Calculated properties

Calculations on the O atom (of those within 4 Å) whose 1s level changes most at an O vacancy holding one H (charge -1; with two electrons trapped on metals) in amorphous In-Ga-Zn oxide (In:Ga:Zn = 4:2:3) with HSE06 ΔSCF on r²SCAN geometries (remark: not checked against measurements; a learned potential made the glass; most sites may ionize in a larger cell; some sites include a lasting rearrangement of the glass; most sites are probably less stable than at charge +1) yield a site-to-site variation (1σ) in the O 1s core-level shift across 23 sites of 0.55 eV.
With r²SCAN ΔSCF, we obtain for the O atom (of those within 4 Å) whose 1s level changes most at interstitial H (charge -1) in amorphous In-Ga-Zn-O (In:Ga:Zn = 1:4:1) (remark: not checked against measurements; a learned potential made the glass; some sites include a lasting rearrangement of the glass; most sites probably have a lower form) a site-to-site variation (1σ) in the O 1s core-level shift across 32 sites of 0.39 eV.
Calculations on a hydroxyl's O at interstitial H (charge +1) in amorphous InGaO_x (In/Ga = 1/2) with r²SCAN ΔSCF (remark: a learned potential made the glass; some sites aren't minima in HSE06; some sites include a lasting rearrangement of the glass) yield a site-to-site variation (1σ) in the O 1s core-level shift across 32 sites of 0.41 eV.
Calculations on a hydroxyl's O at interstitial H (charge +1) in am-In2O3 with LAK ΔSCF on r²SCAN geometries (remark: a learned potential made the glass; some sites aren't minima in HSE06; some sites include a lasting rearrangement of the glass) yield a site-to-site variation (1σ) in the O 1s core-level shift across 29 sites of 0.38 eV.
With r²SCAN ΔSCF, we obtain for the O atom (of those within 4 Å) whose 1s level changes most at interstitial H (charge -1) in amorphous InZnO_x (In/Zn = 5/1) (remark: not checked against measurements; a learned potential made the glass; some sites aren't minima in HSE06; some sites include a lasting rearrangement of the glass; most sites probably have a lower form) a site-to-site variation (1σ) in the O 1s core-level shift across 30 sites of 0.31 eV.
With LAK ΔSCF on r²SCAN geometries, we obtain for a hydroxyl's O at interstitial H (charge -1; with two electrons trapped on metals) in amorphous InZnO_x (In/Zn = 1/3) (remark: a learned potential made the glass; most sites may ionize in a larger cell; most sites include a lasting rearrangement of the glass; most sites are probably less stable than at charge +1) a site-to-site variation (1σ) in the O 1s core-level shift across 29 sites of 0.45 eV.
With r²SCAN ΔSCF, we obtain for a hydroxyl's O at interstitial H (charge +1) in amorphous GaZnO_x (Ga/Zn = 1/2) (remark: a learned potential made the glass; most sites include a lasting rearrangement of the glass) a site-to-site variation (1σ) in the O 1s core-level shift across 27 sites of 0.47 eV.
With LAK ΔSCF on r²SCAN geometries, we obtain for a hydroxyl's O at an O vacancy holding two H (charge +2) in am-Ga2O3 (remark: a learned potential made the glass) a site-to-site variation (1σ) in the O 1s core-level shift across 8 sites of 0.44 eV.
With HSE06 ΔSCF on r²SCAN geometries, we obtain for the O atom (of those within 4 Å) whose 1s level changes most at interstitial H (charge -1) in amorphous InGaO_x (In/Ga = 2/1) (remark: not checked against measurements; a learned potential made the glass; some sites aren't minima in HSE06; some sites include a lasting rearrangement of the glass; most sites probably have a lower form) a site-to-site variation (1σ) in the O 1s core-level shift across 32 sites of 0.39 eV.
Calculations on the O atom (of those within 4 Å) whose 1s level changes most at an O vacancy holding one H (charge -1; with two electrons trapped on metals) in amorphous In-Ga-Zn oxide (In:Ga:Zn = 2:1:1) with LAK ΔSCF on r²SCAN geometries (remark: not checked against measurements; a learned potential made the glass; most sites may ionize in a larger cell; some sites aren't minima in HSE06; some sites include a lasting rearrangement of the glass; most sites are probably less stable than at charge +1) yield a site-to-site variation (1σ) in the O 1s core-level shift across 34 sites of 0.45 eV.